DFT results

## Co_1 on clean ZrN(100)
transition-state theory on r2SCAN+rVV10 results
remark: this method missed its lab check on barriers; the program warned about an electronic state
rate per path of hopping in the easiest direction (25 °C): 4700 s⁻¹
rate per path of hopping in the easiest direction (100 °C): 310000 s⁻¹
rate per path of hopping in the easiest direction (250 °C): 3.7e+07 s⁻¹
rate per path of hopping in the easiest direction (400 °C): 5.3e+08 s⁻¹

## amorphous In-Ga mixed oxide with a molar In-to-Ga ratio of 1:2, Ga atom (bonded to 4 O; 3.31 Å from the defect) at an O vacancy holding one H (charge -1; as H on metal; the missing O was bonded to 1 In and 2 Ga; nearest metals Ga at 1.5 Å, In at 1.6 Å, Ga at 2.3 Å, Ga at 3.3 Å and In at 3.4 Å)
DFT-r2SCAN results
remark: such values missed their lab check; a learned potential made the glass; metals trap two of the electrons, and in HSE06 such forms are almost never as stable as charge +1
quadrupole coupling C_Q of ⁷¹Ga: 14.8 MHz
field-gradient asymmetry η: 0.59

## amorphous Ga-Zn mixed oxide with a molar Ga-to-Zn ratio of 1:1, O atom (bonded to 1 Ga and 2 Zn at 1.83 to 1.99 Å) (the lower in coupling of 2 such), pristine, quenched model 7
DFT-r2SCAN results
remark: such values missed their lab check; a learned potential made the glass
quadrupole coupling C_Q of ¹⁷O: -3.42 MHz
field-gradient asymmetry η: 0.68

## SiO<sub>2</sub>(101) (α-cristobalite, 4.9 single silanols/nm²), band of the N-N stretch of NH2 bonded to N (one mode per cell) at the reacting site after the step O-MoCl4* + N2H4 → O-MoCl3(NHNH2)* + HCl (earlier: MoCl5 binds at O-H and loses Cl as HCl), computational cell 1.6 nm² in area
DFT-PBEsol results
remark: the product may have lower forms
mean length of the stretching bonds: 1.335 Å